LiCdP [P63mc]; DFT-r2SCAN; formation energy -0.51 eV per atom
ScHf5 [P-62m, #189]; DFT-r2SCAN; formation energy -0.01 eV per atom
Mg3BN3 [P4/mmm, #123]; DFT-PBEsol; formation energy -0.90 eV per atom
Y4Se3OF4 [I4mm, #107]; DFT-r2SCAN; formation energy -3.32 eV per atom